Simulation summary

lone Ag adatom at a B-type step edge on the Ag(111) surface by r2SCAN+rVV10 -> nearest-neighbour distance to Ag at the foot of the step 2.72 Å, adatom Bader charge at the step's foot -0.01 e, absolute Hirshfeld spin magnetic moment at the base of the step 0.00 μB